DFT results

TASK run on O vacancy near the interface of monoclinic-phase HfO2(001) on an amorphous SiO2 layer, 3.4 Å into the amorphous SiO2 from interface 1, at a site bonded to 2 Si (remark: one site in one model; a metastable level in HSE06; the same calculation in HSE06 missed its lab check) finished: Et − EV (+2/+1, m-HfO2) = 2.10 eV, Et − EV (+1/0, m-HfO2) = 1.04 eV